First-principles data

With r2SCAN+rVV10, we obtain for Cs4I5In (space group P4) (remark: the crystal is unstable) a ΔE for release of solid I of 0.86 eV per I atom.
Calculations on SrIn2I8 (space group C2/m) with r2SCAN+rVV10 (remark: the crystal is unstable) yield a ΔE for release of solid I of 0.57 eV per I atom.
With optB86b-vdW, we obtain for I2PdSe6 (space group P-1) (remark: the crystal is unstable) a ΔE for release of solid I of -0.14 eV per I atom.